Computed values

Q: What does optB88-vdW give for Nb substituting for Zr in Y3Zr3TaN8 (R-3m) (1 in 12) (remark: doubtful: it includes the strain energy of another functional's geometry)?
A: The energy of substitution is 1.5 eV.